Crystal; Symmetry; System; Theory; Remark; Result
TaSi2; P6222; dissolved Ir, rich limits set by the pure elements or spontaneous vacancies, ignoring other compounds; RPBE on r2SCAN geometries; "the same calculation in r2SCAN missed its lab check; this route is in doubt"; "equilibrium activation energy of diffusion by Ta vacancies, from its most stable site (Ta-rich) 9.32 eV; equilibrium activation energy of diffusion by Ta vacancies, from its most stable site (Si-rich) 6.85 eV"
tantalum nitride; P-62m, No. 189; Pd solute, rich limits from the elemental reference phases or the onset of spontaneous vacancy formation, neglecting secondary compound phases; RPBE on r2SCAN geometries; "the same calculation in r2SCAN missed its lab check; may not be converged with the cell's size; this route is in doubt"; "equilibrium activation energy of diffusion by Ta vacancies, from its most stable site (Ta-rich) 5.63 eV; equilibrium activation energy of diffusion by Ta vacancies, from its most stable site (N-rich) 3.67 eV"
TaC; Fm-3m; dissolved Fe, rich limits set by the pure elements or spontaneous vacancies, ignoring other compounds; PBEsol on r2SCAN geometries; the same calculation in r2SCAN missed its lab check; "equilibrium activation energy of diffusion by Ta vacancies, from its most stable site (Ta-rich) 7.72 eV; equilibrium activation energy of diffusion by C vacancies, from its most stable site (Ta-rich) 3.35 eV; equilibrium activation energy of diffusion by Ta vacancies, from its most stable site (C-rich) 7.29 eV; equilibrium activation energy of diffusion by C vacancies, from its most stable site (C-rich) 4.63 eV"